First-principles data

At the LDA level, monoclinic Zr2SnTiTe8 (No. 12) (remark: doubtful: it includes the strain energy of another functional's geometry) shows an energy of mixing from Zr3TiTe8 and Sn3TiTe8 in the R-3m structure of 33.19 meV/atom.